Simulation summary

isolated Cu_ad on Ru(0001) (biaxial tension, ε = 3%) was studied in GGA-PBEsol (remark: not checked against measurements), where its hopping diffusion barrier in the easiest direction equals 0.159 eV.

Within r2SCAN+rVV10, a single Ni adatom on the W(100) surface (remark: this method missed its lab check on barriers; a lower route may have been missed; the slab's magnetism may be an artefact) is found to have a hopping diffusion barrier in the easiest direction of 1.097 eV.

Cu adatom (single) on Cu(100), top layer Cu_3Al in composition was studied in GGA-PBEsol (remark: not checked against measurements; the added element's arrangement is assumed), where its hopping diffusion barrier in the easiest direction equals 0.595 eV and its barrier for exchange with a surface atom equals 0.954 eV.

Within GGA-PBEsol, a single Pd adatom on the Pt(110) surface (remark: the same calculation in r2SCAN+rVV10 missed its lab check on barriers) is found to have a hopping diffusion barrier in the easiest direction of 0.787 eV, a hopping diffusion barrier in the second easiest direction of 1.506 eV and a barrier for exchange with a surface atom of 0.966 eV.

Within r2SCAN+rVV10, a single Ir adatom on the Ti(0001) surface (remark: this method missed its lab check on barriers) is found to have a hopping diffusion barrier in the easiest direction of 0.272 eV.

Within rev-vdW-DF2, a single Cu atom adsorbed on clean MgO(100) (remark: the same calculation in r2SCAN+rVV10 missed its lab check on barriers) is found to have a hopping diffusion barrier in the easiest direction of 0.474 eV.

an adsorbed Cu monomer on fully Cl-capped Si(111) (one Cl per topmost Si) was studied in HSE06//r2SCAN+rVV10 (remark: the same calculation in r2SCAN+rVV10 missed its lab check on barriers; the program warned about an electronic state; may depend on the cell and k-mesh), where its hopping diffusion barrier in the easiest direction equals 0.154 eV.

a single Ru atom adsorbed on clean InP(110) was studied in r2SCAN+rVV10 (remark: this method missed its lab check on barriers; the adatom is metastable, as it's lower once it enters or rearranges the surface; it may sink or react before it hops; it lies within the top layers, so is no ordinary adatom), where its hopping diffusion barrier in the easiest direction equals 0.458 eV and its hopping diffusion barrier in the second easiest direction equals 1.472 eV.

one adsorbed Co atom on a (111)-oriented Ni substrate compressed by 1.5% along both in-plane directions was studied in RPBE (remark: not checked against measurements), where its hopping diffusion barrier in the easiest direction equals 0.090 eV.

Within RPBE, a single Ru atom adsorbed on clean TaC(100) (remark: the same calculation in r2SCAN+rVV10 missed its lab check on barriers) is found to have a hopping diffusion barrier in the easiest direction of 0.248 eV.

Within r2SCAN+rVV10, a single Rh atom adsorbed on clean GaN(10-10) (remark: this method missed its lab check on barriers; the search for paths was incomplete) is found to have a hopping diffusion barrier in the easiest direction of 0.175 eV and a hopping diffusion barrier in the second easiest direction of 0.977 eV.

Within RPBE, a single Ir adatom on the Co(0001) surface (remark: the same calculation in r2SCAN+rVV10 missed its lab check on barriers) is found to have a hopping diffusion barrier in the easiest direction of 0.149 eV.

Within r2SCAN+rVV10, a single Rh adatom on bare C54-TiSi2(001) (remark: this method missed its lab check on barriers; the adatom is metastable, as it's lower once it enters or rearranges the surface; it may sink or react before it hops; the thin slab distorts; the surface is metastable, as it has a lower form) is found to have a hopping diffusion barrier in the easiest direction of 0.577 eV and a hopping diffusion barrier in the second easiest direction of 0.610 eV.

Within r2SCAN+rVV10, a single Ta adatom on bare θ-TaN(0001), ending in Ta (remark: this method missed its lab check on barriers; the program warned about an electronic state; the slab's magnetism may be an artefact) is found to have a hopping diffusion barrier in the easiest direction of 0.227 eV.

Within RPBE, a single Rh adatom on the Ir(100) surface (remark: the same calculation in r2SCAN+rVV10 missed its lab check on barriers) is found to have a hopping diffusion barrier in the easiest direction of 0.950 eV and a barrier for exchange with a surface atom of 0.984 eV.

Within GGA-PBEsol, a single rhodium adatom on Rh(111) under a 3% biaxial compressive strain (remark: not checked against measurements) is found to have a hopping diffusion barrier in the easiest direction of 0.160 eV.

a single Ir adatom on bare NiAl(110) was studied in r2SCAN+rVV10 (remark: this method missed its lab check on barriers), where its hopping diffusion barrier in the easiest direction equals 0.709 eV.

Within RPBE, a lone Mo adatom on the Ir-alloyed Ta(110) surface, with Ir in 25% of top-layer sites (remark: not checked against measurements; the added element's arrangement is assumed) is found to have a hopping diffusion barrier in the easiest direction of 1.450 eV and a barrier for exchange with a surface atom of 1.174 eV.

Mo adatom (single) on Mo(110), top layer Mo_3Ta in composition was studied in r2SCAN+rVV10 (remark: not checked against measurements; the added element's arrangement is assumed), where its hopping diffusion barrier in the easiest direction equals 1.115 eV.

Within HSE06//r2SCAN+rVV10, a single Si adatom on one-layer MoS2 (remark: the same calculation in r2SCAN+rVV10 missed its lab check on barriers; functionals disagree on its spin) is found to have a hopping diffusion barrier in the easiest direction of 0.218 eV.

Within GGA-PBEsol, a single Ni adatom on Al(111) (remark: the same calculation in r2SCAN+rVV10 missed its lab check on barriers) is found to have a hopping diffusion barrier in the easiest direction of 0.100 eV and a barrier for exchange with a surface atom of 0.199 eV.

Within r2SCAN+rVV10, a single Zn adatom on bare α-quartz SiO2(0001), closed by siloxane bridges (remark: this method missed its lab check on barriers) is found to have a hopping diffusion barrier in the easiest direction of 0.020 eV and a hopping diffusion barrier in the second easiest direction of 0.024 eV.

a single Cu adatom on clean NiSi(010) (Pnma setting with b as the shortest axis) was studied in r2SCAN+rVV10 (remark: this method missed its lab check on barriers; the adatom is metastable, as it's lower once it enters or rearranges the surface; the thin slab distorts; the surface is metastable, as it has a lower form), where its hopping diffusion barrier in the easiest direction equals 0.584 eV and its hopping diffusion barrier in the second easiest direction equals 1.357 eV.

a single Mn adatom on bare β-Si3N4(0001) was studied in r2SCAN+rVV10 (remark: this method missed its lab check on barriers; the surface is metastable, as it has a lower form), where its hopping diffusion barrier in the easiest direction equals 1.549 eV.